{"compound": "gas-phase reaction Mg(NEt2)2 + NH3 → Mg(NH2)(NEt2) + HNEt2", "method": "transition-state theory on PBE0-D3(BJ)", "remark": "not checked against measurements; the saddle lies below the separated products; the reactants first form a complex; the barrier from the reactants' complex may be much higher", "log10(k′/s⁻¹), with k′ the pseudo-first-order rate constant at 100 Pa co-reactant and 300 °C": 6.8, "log10(k′/s⁻¹), with k′ the pseudo-first-order rate constant at 100 Pa co-reactant and 400 °C": 6.1}
{"compound": "the gas-phase dissociative electron attachment e⁻ + OsS → Os + S⁻", "method": "r2SCAN-D4//ωB97X-D3(BJ)", "remark": "not checked against measurements; includes a large, rough spin-orbit shift", "thermochemical threshold at 0 K [eV]": 2.17}
{"compound": "F- and NH-containing amorphous Si3N4 after atomic rearrangement", "system": "one impact of a neutral 50 eV Ar atom, incident along the normal, on a line that passes 1.77 Å from H 0.7 Å above the top and 1.30 Å from N at the top, slab at 0 K", "method": "RPBE on r2SCAN geometries", "remark": "not checked against measurements; a longer run might end differently; one trajectory, not a mean; a learned potential made the glass", "net energy change of the relaxed slab plus any departed species at rest, relative to the pristine slab and the free projectile [eV]": 6.47}
{"compound": "gas-phase ion-pair formation e⁻ + B(vinyl)2 → B(vinyl)⁺ + C2H3⁻ + e⁻", "method": "CCSD(T)//ωB97X-D3(BJ)", "remark": "not checked against measurements", "thermochemical threshold at 0 K [eV]": 11.79}
{"compound": "gaseous SiH2(NHtBu)2", "system": "name: bis(tert-butylamino)silane (BTBAS)", "method": "ωB97X-D3(BJ)", "Si(center)–H(ligand) distance [Å]": 1.487, "Si(center)–N(ligand) distance [Å]": 1.720, "H–Si–H valence angle [degrees]": 110, "smallest ∠(H–Si–N) [degrees]": 102, "maximum H-Si-N angle [degrees]": 113, "N–Si–N valence angle [degrees]": 117}
{"compound": "non-crystalline In–Ga–Zn oxide with [In]:[Ga]:[Zn] = 5:1:3", "system": "In atom (bonded to 4 O and 1 H; to 5 O without the defect; 1.96 Å from the defect) at an O vacancy holding two H (charge +2; as one H on metal and a hydroxyl; the missing O was bonded to 3 In and 1 Zn; nearest metals In at 2.1 Å, In at 2.1 Å, In at 2.6 Å, Zn at 2.7 Å and In at 3.6 Å)", "method": "DFT-r2SCAN", "remark": "not checked against measurements; a learned potential made the glass; includes a lasting rearrangement of the glass; without the cell's charged background, about 0.2 eV higher per unit of positive charge; with the core hole its sign may differ", "initial-state ΔBE(In 1s) vs. the In mean in the defect-free film [eV]": 0.59, "initial-state contribution to the In 1s binding energy shift, referenced to the same atom with no defect present [eV]": 0.34}
{"compound": "the reaction CH3NCH2* → CH2NCH2* + H* on Ir(111)", "method": "rev-vdW-DF2", "remark": "this method missed its lab check", "forward barrier Ea,fwd, referenced to the adsorbed reactant [eV]": 0.87, "TS energy vs. gas-phase reactant [eV]": -1.11}
{"compound": "single Au atom on freestanding 1T-SnS2 monolayer with one S vacancy in the top S layer", "method": "RPBE on r2SCAN+rVV10 geometries", "remark": "the same calculation in r2SCAN+rVV10 missed its lab check", "binding strength at the deepest site, measured from the isolated atom (positive if bound) [eV]": 2.03, "relative energy of the permeation transition state (reference: isolated atom) [eV]": -0.34, "energy at the most stable site relative to an adatom on the pristine sheet [eV]": -1.16, "relative energy of the pass-through transition state (zero: adatom on pristine sheet) [eV]": 0.53}
{"compound": "InGaZnO4 (amorphous, quench rate = 270 K/ps)", "system": "O atom (bonded to 2 Ga and 2 Zn at 1.84 to 2.26 Å), quenched sample no. 8, free of defects", "method": "HSE06 on r2SCAN geometries", "remark": "such values missed their lab check; a learned potential made the glass", "¹⁷O quadrupole coupling constant (C_Q) [MHz]": -3.45}
{"compound": "Hf_Zr at the 180° domain wall on (100) in polar orthorhombic ZrO2 (space group Pca2_1)", "system": "tetragonal mode in phase across the wall, in-register polar layers, 0 charge state, defect position (0, 0, 0) in nonpolar parent cell units, one defect every 51 Å² of wall, non-crossing wall motion (O within its cation tetrahedron)", "method": "r2SCAN on r2SCAN+rVV10 geometries", "remark": "not checked against measurements; depends on the cell's width", "pristine-wall migration barrier for the same area of wall [eV]": 0.182}
{"compound": "bare Cu(111)", "system": "C atom (in CO; bonded to O, and to 3 Cu of the surface) of reacted COS (split into CO (on Cu) and S (on Cu)), coverage 1.14 per nm²", "method": "RPBE ΔSCF on r2SCAN+rVV10 geometries", "remark": "not checked against measurements; other products may be lower", "XPS chemical shift of C 1s vs. C bonded to O and S in the free COS molecule, corrected by adding the adsorbate-free surface's work function [eV]": -4.85}
{"compound": "reaction Ni(CH3N(CH3)CH2C(CH3)O)(dmap)* → Ni(dmap)* + CH3N(CH3)CH2C(CH3)O* on Ni-terminated δ-Ni2Si(100) (axes b < a < c)", "system": "dmap: 1-dimethylamino-2-propoxide", "method": "harmonic transition-state theory on rev-vdW-DF2", "remark": "this method missed its lab check on barriers; the surface itself rearranges; the barrier may be too low, as DFT didn't follow the whole path; the barrier may be far too high, as the path may not begin at the reactant's lowest pose", "base-10 logarithm of the forward reaction rate constant in s⁻¹ at 200 °C": 7.2, "base-10 logarithm of the forward reaction rate constant in s⁻¹ at 300 °C": 8.2, "base-10 logarithm of the forward reaction rate constant in s⁻¹ at 400 °C": 8.9, "log10 of the reverse rate constant in s⁻¹ at 300 °C, per site at unit coverages": 2.5}
{"compound": "atomic I overlayer on the Co-Si co-terminated (110) face of CoSi2", "system": "slab area 1.21 × 10⁻¹⁴ cm² per cell", "method": "harmonic free energies on r2SCAN+rVV10//rev-vdW-DF2", "remark": "not checked against measurements; rough, and ignores reactions", "steady coverage at thermodynamic equilibrium under 10 Pa I2 at 400 °C [per nm²]": 6.6}
{"compound": "wurtzite AlN with Sc on 45.8% of the cation sites", "system": "stress-free, one quasi-random Al26Sc22N48 cell, single domain", "method": "DFT-PBEsol", "remark": "functionals disagree widely", "piezoelectric strain coefficient d33,f of a laterally clamped film, along c [pm/V]": 37.45}
{"compound": "near-surface diffusion of atomic O into the Rh(110) slab", "system": "O coverage 1.6 × 10¹⁴ cm⁻², on-surface → subsurface (to 2.15 Å depth), lowest-energy site for each", "method": "r2SCAN+rVV10 + harmonic transition-state theory on rescaled rev-vdW-DF2 geometries and vibrations", "decimal logarithm of the rate constant k in reciprocal seconds at 200 °C": -26.7, "decimal logarithm of the rate constant k in reciprocal seconds at 300 °C": -19.8, "decimal logarithm of the rate constant k in reciprocal seconds at 400 °C": -15.0}
{"compound": "non-crystalline In–Ga–Zn oxide with [In]:[Ga]:[Zn] = 5:1:6", "system": "O atom (bonded to 2 In and 2 Zn; 2.83 Å from the defect) at an O vacancy (charge 0; the missing O was bonded to 1 In, 1 Ga and 2 Zn; nearest metals Ga at 1.7 Å, In at 1.8 Å, Zn at 1.9 Å, Zn at 2.8 Å and Zn at 2.9 Å)", "method": "LAK on r2SCAN geometries", "remark": "such values missed their lab check; a learned potential made the glass", "¹⁷O quadrupole coupling constant (C_Q) [MHz]": 1.98}